How well do first-principles methods describe Y2O2(SO4) (C2/c)?

Debye temperature
- calculated, DFT-r2SCAN: 485 K
- expt.: 360 K (powder, calorimetric, common value for Y, La and Eu compounds, +/-50 K, heat-pulse calorimetry)